Formula	System	Theory	Remark	P-31 A_iso for the atom with the most unpaired spin in the +1 charge state [MHz]
interfacial In dangling bond backed by two P and one O, with F added, in HfO2 on In-terminated InP(001)	1.0 Å into the InP from interface 2, the lower cation-terminated (001) face of InP against HfO2	hybrid DFT (HSE06)	one site in one model; the passivant also bonds to other atoms; its depth differs with its charge; this method missed its lab check	791.7